First-principles data

According to RPBE//rev-vdW-DF2, AlH(N(CH3)3)* dissociation to Al(N(CH3)3)* and H* on the W(110) surface (remark: this method puts whole depositions too far uphill) has a reaction energy with each species adsorbed separately of -0.22 eV.
At the optB88-vdW//r²SCAN+rVV10 level, the reaction Si(nPr)(OMe)3 → Si(nPr)(OMe)2* + OMe* (Si(nPr)(OMe)3 = trimethoxy(propyl)silane) on clean (111) surface of copper (1.48 nm² of surface per supercell) (remark: not checked against measurements) shows an energy of the adsorbed products relative to the separated reactants, with surface annealing of -0.17 eV.
According to RPBE//rev-vdW-DF2, the elementary step CH3C(CH3)N* + * → CH3C(CH2)N* + H* on Mo(321) (remark: not checked against measurements) has a reaction energy with each species adsorbed separately of -0.50 eV.
According to rev-vdW-DF2, the reaction Ru(dmbd)(CO)* → Ru(dmbd)* + CO* on Ru(10-15) (dmbd: 2,3-dimethylbutadiene) (remark: this method puts whole depositions too far uphill) has a reaction energy with each species adsorbed separately of -0.14 eV.
According to r²SCAN+rVV10//rev-vdW-DF2, scission of AlF3* into AlF2* and F* on γ-TiAl(110) terminated by Al (remark: this method puts whole depositions too far uphill; the slab's lower magnetic state isn't used) has a reaction energy with each species adsorbed separately of 0.60 eV.
At the rev-vdW-DF2 level, scission of a ring bond in cyclo[CCHCHCHCH]*, yielding CHCHCHCHC*, on Ir(211) (remark: not checked against measurements) shows a reaction energy with each species adsorbed separately of -0.24 eV.
According to optB88-vdW//rev-vdW-DF2, the reaction Rh(MeCp)(chd)* → Rh(cyclo[CH2CHCHCHCHCH])(MeCp)* + H* on Rh(111) (chd: 1,3-cyclohexadiene) (remark: this method puts whole depositions too far uphill) has a reaction energy with each species adsorbed separately of -2.24 eV.
At the r²SCAN+rVV10 level, the etch step (*O)2SiF(OH) + HF(g) + NH3(g) → (*O)2SiF2 + H2O(g) + NH3(g) (HF replacing OH, with NH3 as the proton's relay) on α-quartz SiO2(0001) with a geminal silanol density of 9.7 nm⁻² (simulation box with 1.44 nm² in-plane area) (remark: not checked against measurements) shows a relative energy of the separated products (separated reactants = 0) of 0.09 eV, an adsorbed product complex energy with respect to the isolated reactants of -0.79 eV and a product desorption energy (total for both gas molecules) of 0.88 eV.
At the r²SCAN+rVV10 level, the reaction [C5H7O2]* + RuCpEt(CO)2 → [C5H7O2]Ru(C5H5)Et(CO)* + CO (RuCpEt(CO)2 = dicarbonyl(cyclopentadienyl)(ethyl)ruthenium) at a full inhibitor layer of acetylacetone (enol) (bound by Hacac + NH2* → C5H7O2* + NH3; 3.4 per nm²), less one molecule per cell, on non-crystalline Si3N4 with 4.3 surface NH2 and 4.3 surface NH per square nanometer (1.16 nm² of surface per supercell) (remark: not checked against measurements; its edge-sharing tetrahedra may be unusually reactive; one patch of a glass that a learned potential made; the separated products may be too high; the slab has a lower form) shows an overall energy change of reaction from isolated reactants to isolated products of 1.10 eV.
At the optB88-vdW//rev-vdW-DF2 level, the reaction CCHCHCHC* → CHCHCHC* + C* on Si-terminated hexagonal MoSi2(10-11) (remark: not checked against measurements) shows a reaction energy with each species adsorbed separately of 0.35 eV.
According to r²SCAN+rVV10//rev-vdW-DF2, the reaction HBr* + O* → OH* + Br* on Si-terminated Mo3Si(110) (remark: not checked against measurements) has a reaction energy with each species adsorbed separately of -1.11 eV.
At the RPBE//rev-vdW-DF2 level, OSiO* → SiO* + O* on Co/Si-terminated CoSi(100) (remark: not checked against measurements) shows a reaction energy with each species adsorbed separately of 0.65 eV.
According to RPBE//r²SCAN+rVV10, the reaction Sn(NMe2)4 → Sn(NMe2)3* + NMe2* (dissociative adsorption) on TiN(100) surface, no adsorbates or surface termination groups (slab model with a 1.16 nm² lateral cell) (remark: not checked against measurements) has an overall reaction energy, from the separated reactants to the product of -0.50 eV and an energy change from the separated reactants to the product, at the best site located of -0.77 eV.
At the rev-vdW-DF2 level, TiCl3(ads) → TiCl2(ads) + Cl(ads) on TiSi2(111) (C54 phase, Si termination, Si precoverage 13.2 nm⁻²) (slab area 1.36 × 10⁻¹⁴ cm² per cell) (remark: this method puts whole depositions too far uphill; the surface itself rearranges; an adsorbed state may be short-lived; the search may have missed a lower arrangement of the layer) shows a reaction energy with each species adsorbed separately of -0.09 eV.
According to r²SCAN+rVV10//rev-vdW-DF2, CH3OH* dissociation to CH2OH* + H* on Si-terminated PtSi(011) (cell axes ordered b < a < c) (remark: not checked against measurements) has a reaction energy with each species adsorbed separately of -0.59 eV.
At the RPBE//rev-vdW-DF2 level, AlClF* → AlF* + Cl* on Al/Co-terminated CoAl(110) (remark: this method puts whole depositions too far uphill) shows a reaction energy with each species adsorbed separately of -0.18 eV.
At the rev-vdW-DF2 level, SiF2I_ads → SiFI_ads + F_ads on silicon-terminated tetragonal WSi2(112) (remark: not checked against measurements) shows a reaction energy with each species adsorbed separately of -0.28 eV.